Simulation summary

TPSS gives cubic SnSrO₃ [Pm-3m] (+2% [111] uniaxial strain, lateral dimensions fixed) an energy relative to the unstrained cell of 4.172 meV/atom and a uniaxial stress, positive in tension of 5.086 GPa. revTPSS gives a free-standing 2D crystal of C (under an in-plane biaxial strain of +1%) an energy relative to the unstrained cell of 6.467 meV/atom and a mean in-plane stress, positive in tension of 3.976 N/m. PBE predicts that ferroelectric NbLiO₃ [R3c] (+1.6% uniaxial deformation along [11-20]) has an energy relative to the unstrained cell of 1.247 meV/atom and a uniaxial stress, positive in tension of 2.310 GPa. PBEsol predicts that the zirconium niobium oxide Zr₃Nb₂O₁₀ [C2/m] (-2.4% uniaxial deformation along [100]) has an energy relative to the unstrained cell of 3.217 meV/atom and a uniaxial stress, positive in tension of -4.174 GPa. LDA predicts that ordered Mg₀.₅Hg₀.₅Se [R3m] (+2% equibiaxial strain in (10-10)) has an energy relative to the unstrained cell of 4.355 meV/atom and a mean in-plane stress, positive in tension of 1.324 GPa. MACE-MPA-0+D3(BJ) (machine-learned potential) gives I-AuBr (-1.5% equibiaxial strain in (001)) an energy relative to the unstrained cell of 0.844 meV/atom and a mean in-plane stress, positive in tension of -0.315 GPa. r²SCAN gives ordered In₀.₂₅Ga₀.₂₅Al₀.₅P [P3m1] (+3% equibiaxial strain in (0001)) an energy relative to the unstrained cell of 21.33 meV/atom and a mean in-plane stress, positive in tension of 5.042 GPa. PET-MAD-S 1.6 (machine-learned potential) predicts that Al₂Ga₄P₅As [Cm] (-1% equibiaxial strain in (001)) has an energy relative to the unstrained cell of 2.114 meV/atom and a mean in-plane stress, positive in tension of -1.600 GPa. PBE gives the potassium rubidium sulfide K₅RbS₆ [Amm2] (-1.5% equibiaxial strain in (100)) an energy relative to the unstrained cell of 1.625 meV/atom and a mean in-plane stress, positive in tension of -0.541 GPa. PBEsol predicts that a free-standing 2D crystal of BN (under an in-plane biaxial strain of +2.4%) has an energy relative to the unstrained cell of 31.67 meV/atom and a mean in-plane stress, positive in tension of 7.745 N/m. PBEsol gives intermetallic Zr₂Co₂In [P4/mbm] (+3% uniaxial deformation along [100]) an energy relative to the unstrained cell of 5.736 meV/atom and a uniaxial stress, positive in tension of 3.618 GPa. LDA gives PbSiC₂ [P3m1] ((0001) in-plane biaxial strain of -3%, no out-of-plane cell relaxation) an energy relative to the unstrained cell of 34.22 meV/atom and a mean in-plane stress, positive in tension of -14.67 GPa. PET-OMat-S+D3(BJ) (machine-learned potential) predicts that ordered SnS₁.₅Se₀.₅ [P3m1] (-3% equibiaxial strain in (11-20)) has an energy relative to the unstrained cell of 11.15 meV/atom and a mean in-plane stress, positive in tension of -2.604 GPa. PET-OMat-S (machine-learned potential) gives chalcopyrite GaAgS₂ [I-42d] ((001) in-plane biaxial strain of +3%, no out-of-plane cell relaxation) an energy relative to the unstrained cell of 14.98 meV/atom and a mean in-plane stress, positive in tension of 3.397 GPa. r²SCAN predicts that BaSrZr2O6 [Cmcm] (-1.6% biaxial strain in the (001) plane) has an energy relative to the unstrained cell of 7.576 meV/atom and a mean in-plane stress, positive in tension of -5.048 GPa. PET-OMat-S (machine-learned potential) predicts that the gold phosphide Au₂P₃ [C2/m] (+1.5% uniaxial deformation along [001]) has an energy relative to the unstrained cell of 0.853 meV/atom and a uniaxial stress, positive in tension of 0.979 GPa. r²SCAN predicts that the tungsten molybdenum oxide W₂MoO₉ [P-3m1] (+1.5% uniaxial deformation along [0001]) has an energy relative to the unstrained cell of 1.810 meV/atom and a uniaxial stress, positive in tension of 2.985 GPa. PBE gives the lutetium fluoride LuF₃ [P-3m1] (-1.2% uniaxial deformation along [0001]) an energy relative to the unstrained cell of 2.231 meV/atom and a uniaxial stress, positive in tension of -3.821 GPa. PET-MAD-S 1.6 (machine-learned potential) gives the lutetium gallium scandium oxide Lu₂GaScO₆ [P-6m2] (+1.5% uniaxial deformation along [1-100]) an energy relative to the unstrained cell of 1.598 meV/atom and a uniaxial stress, positive in tension of 2.734 GPa. MACE-MPA-0+D3(BJ) (machine-learned potential) gives ordered SnS₀.₅Se₁.₅ [P-3m1] (-3% equibiaxial strain in (0001)) an energy relative to the unstrained cell of 19.68 meV/atom and a mean in-plane stress, positive in tension of -4.520 GPa. PBE+D3(BJ) gives WMoSe4 [P-6m2] (-1.5% biaxial strain in the (0001) plane) an energy relative to the unstrained cell of 6.854 meV/atom and a mean in-plane stress, positive in tension of -3.624 GPa. PET-MAD-S 1.6 (machine-learned potential) gives Nb₃CN₂ [C2/m] (+3.6% [001] uniaxial strain, lateral dimensions fixed) an energy relative to the unstrained cell of 17.83 meV/atom and a uniaxial stress, positive in tension of 14.00 GPa. GFN1-xTB (tight binding) predicts that ordered Ga₀.₅Al₀.₅P [Pmc2₁] (+1.12% shear deformation between [010] and [001]) has an energy relative to the unstrained cell of 0.226 meV/atom and a shear stress of 0.318 GPa. MACE-MPA-0 (machine-learned potential) predicts that ordered Hf₁.₅Zr₀.₅Mo₀.₅W₀.₅N₃ [R3] ((0001) in-plane biaxial strain of +2.4%, no out-of-plane cell relaxation) has an energy relative to the unstrained cell of 20.60 meV/atom and a mean in-plane stress, positive in tension of 11.13 GPa. PET-OMat-S (machine-learned potential) predicts that a sheet of InS (+1.5% biaxial strain in its plane) has an energy relative to the unstrained cell of 3.405 meV/atom and a mean in-plane stress, positive in tension of 1.058 N/m. PBEsol predicts that the potassium lanthanum tin oxide KLaSn₂O₆ [P4/mmm] (+1.6% equibiaxial strain in (100)) has an energy relative to the unstrained cell of 6.512 meV/atom and a mean in-plane stress, positive in tension of 4.988 GPa. r²SCAN predicts that NaCl-type SnSe (+0.75% uniaxial deformation along [001]) has an energy relative to the unstrained cell of 0.611 meV/atom and a uniaxial stress, positive in tension of 0.949 GPa. EAM (force field) predicts that PtCu3Al4 [P4/mmm] (-1.5% biaxial strain in the (001) plane) (remark: doubtful: it relaxed to a cell whose proportions differ from the given one's by over 8%) has an energy relative to the unstrained cell of 1.366 meV/atom and a mean in-plane stress, positive in tension of -0.902 GPa. rev-vdW-DF2 gives SnGeSb₂Te₅ [R3m] (-2.4% equibiaxial strain in (0001)) an energy relative to the unstrained cell of 8.369 meV/atom and a mean in-plane stress, positive in tension of -1.747 GPa. PBEsol predicts that α-Li₂O ((110) in-plane biaxial strain of +3.6%, no out-of-plane cell relaxation) has an energy relative to the unstrained cell of 11.12 meV/atom and a mean in-plane stress, positive in tension of 6.473 GPa. MACE-MPA-0 (machine-learned potential) predicts that ordered ZnIn₀.₅Al₁.₅O₄ [Cm] (-1% uniaxial deformation along [100]) has an energy relative to the unstrained cell of 0.820 meV/atom and a uniaxial stress, positive in tension of -2.422 GPa. PET-MAD-S 1.6 (machine-learned potential) gives the zirconium titanium molybdenum nitride ZrTi₂MoN₄ [R3m] (+3.38% shear deformation between [0001] and [1-100]) an energy relative to the unstrained cell of 6.292 meV/atom and a shear stress of 5.830 GPa.